formula	case	method	remark	relative potential energy (reference: substrate at rest, projectile far from the surface) [eV]
single free-standing layer of hexagonal BN	one impact of a neutral 5 eV F atom, incident along the normal, aimed at a point 0.1 Å from the highest B atom, on a line that passes 0.10 Å from B at the top and 1.38 Å from N at the top, slab at 0 K, at the moment of the greatest force on the projectile	PBEsol on r2SCAN geometries	not checked against measurements; one trajectory, not a mean	2.74